Compound  Case  Theory  Remark  Effective energy barrier including the desorption step (largest climb from any state to any later state) [eV]
α-cristobalite SiO2(101) with single silanols (one OH per surface Si) at 4.9 per nm²  reaction O-Hf(NEtMe)3* + NH2 → O-Hf(NEtMe)2(NMeCHMe)* + NH3 (hydrogen abstraction by a radical; following O-H* + Hf(NEtMe)4 → O-Hf(NEtMe)3* + HNEtMe; the grafted Hf is bonded to one O and one OH of the surface), 1.63 nm² cell  ωB97M-V//r2SCAN+rVV10  not checked against measurements; no saddle was found  0.13